First-principles data

formula	space group	method	result
BaMg2NiIn	P4/mmm	DFT (r2SCAN)	indium 5p occupation number per atom 3.2; occupied In 5p band center relative to the Fermi level -2.01 eV
Ti2Mn2Ir2GaSi	P-4m2	DFT (r2SCAN)	logarithmic derivative of the magnetic moment with respect to volume 2.56; hydrostatic bulk modulus 225 GPa
Hf2TiRh9	P4/mmm	DFT (r2SCAN)	interband part of Im ε(ω) at a photon energy of 3 eV 27; interband part of Im ε(ω) at a photon energy of 5 eV 11
GaVF4	C2/c	r2SCAN+U	vanadium site moment 1.55 Bohr magnetons